| compound | space group | system | method | remark | result |
|---|---|---|---|---|---|
| monoclinic NaTlCdTe2 | C2/m | lithium atom occupying a cadmium lattice site, 1 of 6 replaced | r2SCAN | - | theoretical width of the largest electronic gap close to EF 1.452 eV; theoretical electronic gap between occupied and empty levels 0.000 eV |
| hexagonal SnZnSe2 | P63mc | - | LDA | - | theoretical width of the largest electronic gap close to EF 0.519 eV; theoretical electronic gap between occupied and empty levels 0.519 eV |
| orthorhombic TiCo2Al | Imm2 | - | PBEsol | - | bulk elastic modulus 187 GPa |
| trigonal Zr3TiSeTe7 | P3m1 | - | r²SCAN+D3(BJ) | - | lattice parameter along the a axis 3.903 Å; cell length c 26.43 Å |
| (1 1 0) monoclinic SrCu3Ge2 surface | C2/m | 3.9 Å slab | r2SCAN | - | average nearest-neighbor distance 2.492 Å; film thickness (nucleus to nucleus) 2.674 Å; shortest nearest-neighbor distance 2.339 Å |
| (0 0 1) cubic SrSnF6 surface | Fm-3m | 4.4 Å slab | HSE06 | - | specific surface energy 0.31 J/m^2 |
| hexagonal TaW3N4 | P-6m2 | carbon atom occupying a nitrogen lattice site (next to 3 Ta and 3 W), 1 of 16 replaced | r2SCAN | - | lattice parameter along the a axis 2.882 Å; cell length c 11.51 Å; average bond length at the dopant site (6 nearest neighbors) 2.193 Å; change in cell volume per atom 0.216 % |
| (1 0 0) tetragonal Ni5Ga2Si surface | I4/mmm | 5.4 Å slab | HSE06 | - | WF 4.75 eV |
| Fr2TlAlF6 | Fm-3m | (110) surface, 12.9 Å film | HISS | - | theoretical energy band gap 6.28 eV |
| tetragonal Sc2CoSi2 | P4/mbm | - | OFR2 | - | density of states within about 0.4 eV of the Fermi energy 0.694 states/eV per atom |
| trigonal Mg3IrCu2 | P-3m1 | nickel atom occupying a copper lattice site (site 3 of 3), 1 of 12 replaced | r²SCAN+rVV10 | - | density of states within about 0.4 eV of the Fermi energy 0.335 states/eV per atom |
| In3GaSeS3 | Pm | Si substituting for In (next to 1 In and 3 S), 1 in 12 | optB88-vdW | doubtful: it includes the strain energy of another functional's geometry | substitution energy E_sub 1.10 eV |
| LiSnBr3 | Cmc21 | sheet, 2 layers | rev-vdW-DF2 | - | average electron effective mass 0.55 m₀ |
| (1 0 1) tetragonal TaAl6 surface | I4/mmm | 8.4 Å slab | LDA | - | WF 4.14 eV |
| RhSeI | P21/m | - | SevenNet-0+D3(BJ) (machine-learned potential) | doubtful: it relaxed to a cell whose proportions differ from the given one's by over 8%; without LO-TO splitting | top zone-centre optical mode 208 1/cm |
| (0001) rhombohedral La2Pd6P surface | R-3m | 5.7 Å slab | r2SCAN | - | density of states within about 0.2 eV of the Fermi energy 0.486 states/eV per atom |
| (11-20) rhombohedral PdZnF6 surface | R-3 | 7.5 Å slab | HISS | - | theoretical energy band gap 3.35 eV |
| monoclinic SnGe6S3Te4 | Cm | neutral missing sulfur atom (next to 3 Ge), 28 atoms per supercell, pure elements as reference | PBEsol | - | E_f 1.67 eV |
| RbCo3O6 | C2/m | (010) surface, 12.6 Å film | PBEsol | - | magnetic moment 0.33 μB per atom |
| rhombohedral ruthenium (Ru) | R-3m | neutral hydrogen interstitial, 36 atoms per supercell, pure elements as reference | LDA | doubtful: it includes the strain energy of another functional's geometry | E_f -0.17 eV |
| tetragonal Pt12AuSb3 | P4/mmm | iron atom occupying a platinum lattice site (site 1 of 5), 1 of 24 replaced | PBEsol | - | density of states within about 0.4 eV of the Fermi energy 0.574 states/eV per atom; spin polarization P close to the Fermi level -12.13 %; total spin moment per cell 3.366 Bohr magnetons; largest atomic spin magnetic moment 3.223 Bohr magnetons |
| monoclinic Ba2Pt6SnGe | C2/m | neutral hydrogen interstitial, 30 atoms per supercell, pure elements as reference | mBEEF | doubtful: it includes the strain energy of another functional's geometry | E_f 0.16 eV |
| HgSnBi2 | - | (11-20)-oriented slab, ~9 Å slab cut parallel to {110} of the cubic parent structure, with Zn occupying the outermost Hg sites | PBEsol | doubtful | density of states within about 0.2 eV of the Fermi energy 0.583 states/eV per atom |
| tetragonal BaCuGe3 | I4mm | strontium atom occupying a barium lattice site, 1 of 5 replaced | r2SCAN | - | lattice parameter along the a axis 4.533 Å; cell length c 10.19 Å; average bond length at the dopant site (18 nearest neighbors) 3.453 Å; change in cell volume per atom -1.129 % |